Computed values

hexagonal CaCu5 (P6/mmm) | WC | DOS within ~0.2 eV of EF 0.404 states/eV per atom
hexagonal TaCu (P-6m2) | DFT (PBEsol) | DOS within ~0.2 eV of EF 0.616 states/eV per atom | Fermi-surface average of vF 4.834 10⁵ m/s
hexagonal Ti3Co3Ge2Si (P-62m), under biaxial strain of -1.5% in the (0001) plane | DFT (PBEsol) | DOS within ~0.2 eV of EF 0.734 states/eV per atom | largest on-site spin moment 0.000 μ_B | strain energy per atom 4.945 meV per atom | mean in-plane stress (negative in compression) -4.438 GPa
2H-TaS2 | PBE+SOC | DOS within ~0.2 eV of EF 0.720 states/eV per atom
hcp Ru (P63/mmc) | AM05 | DOS within ~0.2 eV of EF 0.788 states/eV per atom | Fermi-surface average of vF 6.600 10⁵ m/s
monoclinic Pd4SiGe3 (Pm) | DFT (r2SCAN) | DOS within ~0.2 eV of EF 0.239 states/eV per atom
tetragonal In3AsSb2 (I4/mmm), (001) plane strained biaxially by -4.5%, remaining dimensions unchanged | DFT-LDA (remark: doubtful: the k-mesh, or the interpolation on it, may be too coarse) | DOS within ~0.2 eV of EF 0.537 states/eV per atom
hexagonal CuSe (P6_3mc) | revPBE | DOS within ~0.2 eV of EF 0.729 states/eV per atom | Fermi-surface average of vF 4.841 10⁵ m/s
CoNi2Ge6 (I4/mmm) | DFT (PBE) | DOS within ~0.2 eV of EF 0.336 states/eV per atom
TiNbMo2 (Imm2), -1.6% uniaxial strain along [100] | DFT (PBE) | DOS within ~0.2 eV of EF 0.847 states/eV per atom | Fermi-surface average of vF 4.364 10⁵ m/s | strain energy per atom 2.951 meV per atom | applied uniaxial stress (σ > 0 for tension) -4.012 GPa
B2 AgF, under biaxial strain of -2% in the (001) plane | DFT (PBE) (remark: doubtful) | DOS within ~0.2 eV of EF 0.115 states/eV per atom
orthorhombic PtNiGe2 (Pmn2_1), uniaxial strain ∥ [010]: -1% | DFT (PBEsol) | DOS within ~0.2 eV of EF 0.326 states/eV per atom | strain energy per atom 0.642 meV per atom | applied uniaxial stress (σ > 0 for tension) -1.247 GPa
rhombohedral Li2BiVS6 (R-3) | DFT (PBEsol) | DOS within ~0.2 eV of EF 0.590 states/eV per atom
tetragonal PtNiGeSi (P4mm) | DFT (PBEsol) (remark: doubtful) | DOS within ~0.2 eV of EF 0.233 states/eV per atom
B1 CrN | AM05 (remark: not the ground state; doubtful: the average over energy may be far from the value at the Fermi level itself, and can even change the other way) | DOS within ~0.2 eV of EF 1.307 states/eV per atom
VTa2NbC4 (Pmm2), -1.5% uniaxial strain along [100] | r2SCAN+rVV10 (remark: doubtful: the average over energy may be far from the value at the Fermi level itself, and can even change the other way) | DOS within ~0.2 eV of EF 0.392 states/eV per atom